When AuAlC2N4 in C2/m is calculated with PBE, the calculated largest spacing between adjacent energy levels near the Fermi level is 2.073 eV and the calculated HOMO-LUMO gap is 2.073 eV. We ran RPBE on the (110) face of zircon (ZrSiO4) (film 4.7 angstroms in thickness) and found that its ionization potential (IP) is 7.5 eV. We ran HSE06@PBE on the (001) face of tetragonal Rb5H4Cl in I4/mmm, #139 (film 12.4 angstroms in thickness) and found that its calculated min. direct gap is 3.626 eV. When Hf2Zr3N5 in Immm is calculated with revPBE, the DOS within ~0.4 eV of EF is 0.313 states/eV per atom. When fluorite CdF2 in Fm-3m is calculated with r2SCAN, the calculated largest spacing between adjacent energy levels near the Fermi level is 3.439 eV and the calculated HOMO-LUMO gap is 3.439 eV. Measurements on it find a band gap of 8.0 eV (approximate value). When a two-dimensional structure of ordered In0.5Ga0.5Te is calculated with PBE (remark: doubtful), the E_vac − E_CBM is 3.6 eV. We ran r2SCAN on a neutral v_C center in hexagonal Ge3C in P-6m2, #187 (32 atoms per supercell) and found that its mean radial displacement of the defect's first coordination shell (positive outward) is 0.234 angstrom and its largest displacement of a host atom is 0.318 angstrom. When orthorhombic SrPbHfTiO6 in Pmm2, #25 is calculated with PBEsol (remark: doubtful: the cell and its end members may not have kept one structure), the mixing enthalpy with respect to P4mm Pb2HfTiO6 and P4mm Sr2HfTiO6 is 1.879 meV per atom.